First-principles data

## C12H11Br4NO2 [P21]
r2SCAN+rVV10 results
electron effective mass mn* (density of states): 3.6 m_e
Nc at 300 K: 1.7e+20 per cm³
ΔE to next CB: 0.01 eV
effective mass (holes): 19 m_e
hole density-of-states effective mass: 13 m_e
effective density of states at the valence band edge at 300 K: 1.2e+21 per cm³